## (0001) face of hexagonal-phase La2O3 after hydroxylation, with OH at an areal density of 10.0 nm⁻², surface O atom (bonded to H and 3 La, and to Mo of the adsorbate; donating an H bond to Cl; 0.1 Å below the adsorbate-free surface's top heavy atom) beside intact adsorbed MoO2Cl2, at a coverage of 0.83/nm²
r2SCAN on r2SCAN+rVV10 geometries results
remark: one of several forms of this termination; the surface is metastable, as it has a lower form; partly dissociated, with a bond stretched by over 18%; a bond of the surface opens
Bader charge of O (ground state): -1.36 e

## bare (001) surface of monoclinic HfO2, O atom (in HO2; bonded to O, and to Hf of the surface) of reacted H2O2 (split into HO2 (on Hf) and H (on O)), at a coverage of 0.95/nm²
r2SCAN on r2SCAN+rVV10 geometries results
remark: the surface is metastable, as it has a lower form; other products may be lower; less sure, as electrons probably drifted into a level that the hole pulls down
Bader charge of O (with the core hole, counting its charge): -0.33 e
adsorbate's gain of Bader electrons with the core hole (which overstates the charge transfer): 0.41

## hydroxylated m-ZrO2(001) at a bridging OH coverage of 7.5 nm⁻², surface O atom (bonded to 2 Zr, and to Al of the adsorbate; 0.2 Å below the adsorbate-free surface's top heavy atom) beside the adsorbed product of the step O-H* + AlMe2(OiPr) → O-AlMe(OiPr)* + CH4, at a coverage of 0.93/nm²
r2SCAN on r2SCAN+rVV10 geometries results
remark: the product may have lower forms
Bader charge of O (ground state): -1.42 e
Bader charge of O (with the core hole, counting its charge): -0.85 e

## hydroxylated anatase TiO2(001), with 4.7 terminal OH per nm², surface O atom (bonded to Ti; accepting an H bond from N, accepting 2 H bonds from O; 0.2 Å below the adsorbate-free surface's top heavy atom) beside reacted trimethyl(pyrrolidino)silane (turned into C7H18NSi (with H from the slab, with no bond to the surface)), coverage 0.78 per nm²
r2SCAN on r2SCAN+rVV10 geometries results
remark: the real surface's full reconstruction is left out; other products may be lower
Bader charge of O (ground state): -1.11 e
Bader charge of O (with the core hole, counting its charge): -0.69 e

## β-gallium sesquioxide in C2/m, #12, pair made of Mg at the Ga position and Si at the Ga position (MgGa–SiGa), charge 0, on the Ga site with 6 O at 1.94 to 2.07 Å and the Ga site with 4 O at 1.84 to 1.87 Å, atom: O with 1 Si at 1.63 Å, 1 Ga at 1.87 Å and 1 Mg at 2.09 Å, 1.6 Å from the defect
r²SCAN results
Bader charge of O (ground state): -1.52 e
change in the Bader charge of O (from the perfect crystal): -0.22 e

## (101) surface of α-cristobalite SiO2 with a single-silanol density of 4.9 nm⁻², O atom (in C6H18N3O3Zr; bonded to 2 O; accepting an H bond from O) of the adsorbed product of the step O-Zr(NMe2)3* + O3 → O-Zr(NMe2)2(NMeCH2-OOOH)* (earlier: Zr(NMe2)4 binds at O-H and loses NMe2 as HNMe2), at a coverage of 0.61/nm²
r2SCAN on r2SCAN+rVV10 geometries results
remark: the product may have lower forms; less sure, as electrons probably drifted into a level that the hole pulls down
Bader charge of O (with the core hole, counting its charge): -0.03 e
adsorbate's gain of Bader electrons with the core hole (which overstates the charge transfer): 0.12

## hafnium zirconate in Pc, #7, pair made of La at the Zr position and H at an interstitial site (La_{Zr}–H_{i}), polar orthorhombic phase, Hf and Zr in alternate (001) planes, charge -2, atom: O with 2 Hf at 2.05 to 2.28 Å, 1 Zr at 2.17 Å, 1 La at 2.32 Å and 2 O at 2.37 to 2.38 Å, 2.3 Å from the defect
r²SCAN results
Bader charge of O (ground state): -1.32 e
change in the Bader charge of O (from the perfect crystal): 0.00 e

## hydroxyl-terminated α-Al2O3(0001) at a bridging OH coverage of 15.3 nm⁻², surface O atom (bonded to H and 2 Al, and to W of the adsorbate; donating 2 H bonds to O; level with the adsorbate-free surface's top heavy atom; one of 2 alike) beside the adsorbed product of the step O-H* + W(NtBu)2(NMe2)2 → O-W(NtBu)2(NMe2)* + HNMe2, at a coverage of 0.73/nm²
r2SCAN on r2SCAN+rVV10 geometries results
remark: the product may have lower forms
Bader charge of O (ground state): -1.50 e
Bader charge of O (with the core hole, counting its charge): -1.11 e
range of the initial-state O 1s shifts over the like atoms (highest less lowest): 0.23 eV

## clean Mo(110), O atom (bonded to C and Hf, and to Mo of the surface; one of 3 alike) of intact adsorbed Hf(OEt)4, at a coverage of 0.65/nm²
r2SCAN on r2SCAN+rVV10 geometries results
Bader charge of O (ground state): -1.22 e
Bader charge of O (with the core hole, counting its charge): -0.76 e
adsorbate's gain of Bader electrons with the core hole (which overstates the charge transfer): 0.55
range of the initial-state O 1s shifts over the like atoms (highest less lowest): 0.18 eV